DFT results

gaseous GaMe2(OtBu)⁺, doublet, cation of: (tert-butoxo)dimethylgallium / ωB97X-D3(BJ) / zero-point vibrational energy: 5.360 eV